r2SCAN predicts that NaHgIn (P63/mmc) has a density of 7.63 g/cm³, an energy above competing phases of 0 meV/atom, a cohesive energy of 1.56 eV/atom and a states at Fermi level of 0.31 per eV per atom.
r²SCAN+D4 gives Cd₂(OH)₃F (Imm2) a density of 5.10 g/cm³ and an energy above competing phases of 12 meV/atom.
r2SCAN predicts that Ti₄VO₅ (C2/m) has a volume of 10.7 Å³ per atom.
r2SCAN predicts that AcHfF₇ (P2₁/m) has a formation energy of -4.30 eV per atom.
r2SCAN predicts that UTi2N2 (P-3m1) has a formation energy of -1.38 eV per atom.
PBE gives Ti₂Ni₃Al (P3̄m1) a volume of 13.2 Å³ per atom.
r2SCAN gives U2BN2 (Cmcm) a volume of 13.1 Å³ per atom.
r2SCAN gives SmRhBi (Pnma) a formation energy of -0.83 eV per atom.